First-principles data

[DFT (PBEsol)] intermetallic Mg3RhZn8 (Cm, no. 8), neutral v_Zn (site 2 of 4), supercell of 36 atoms: density of states within about 0.4 eV of the Fermi energy = 0.244 states/eV per atom
[hybrid DFT (HSE06)] ordered Zr0.625Ti0.375N (Cmm2, no. 35): density of states within about 0.4 eV of the Fermi energy = 0.315 states/eV per atom
[MS-PBEl] cubic FeHfF6: density of states within about 0.4 eV of the Fermi energy = 0.514 states/eV per atom, spin polarization around the Fermi energy = -100 %, max. atomic spin moment ms = 3.750 Bohr magnetons
[hybrid DFT (HSE06)] intermetallic MnCo2 (Fd-3m, no. 227): density of states within about 0.4 eV of the Fermi energy = 0.361 states/eV per atom, spin polarization around the Fermi energy = -38.79 %, max. atomic spin moment ms = 4.105 Bohr magnetons
[r²SCAN+SOC] Sr2CaInN (strontium calcium indium nitride) (P4/mmm, no. 123), Pb_Sr, substitution level 1/16: density of states within about 0.4 eV of the Fermi energy = 0.727 states/eV per atom
[DFT (r2SCAN)] Ti2GaC MAX phase, W_Ti, substitution level 1/16: density of states within about 0.4 eV of the Fermi energy = 0.351 states/eV per atom
[DFT (r2SCAN)] D019 WIr3, Ru_Ir, substitution level 1/18: density of states within about 0.4 eV of the Fermi energy = 0.506 states/eV per atom
[DFT (PBEsol)] Ga7Al7O13F (R3): density of states within about 0.4 eV of the Fermi energy = 0.102 states/eV per atom
[DFT (r2SCAN)] Au4InBiSb2 (gold indium bismuth antimonide) (I4/mmm, no. 139), As_Bi, substitution level 1/4: density of states within about 0.4 eV of the Fermi energy = 0.443 states/eV per atom
[AM05] intermetallic NiCu5Al4 (Cm, no. 8), neutral Al_Cu (next to 6 Al, 4 Cu and 2 Ni), supercell of 30 atoms: density of states within about 0.4 eV of the Fermi energy = 0.290 states/eV per atom
[MS0] intermetallic Pt4Pd3Al (C2/m, no. 12), Zn_Al, substitution level 1/4: density of states within about 0.4 eV of the Fermi energy = 0.920 states/eV per atom
[hybrid DFT (HSE06)] NbRh3 (Pm-3m), Pd substituting for Nb, 12.5% Pd: density of states within about 0.4 eV of the Fermi energy = 0.529 states/eV per atom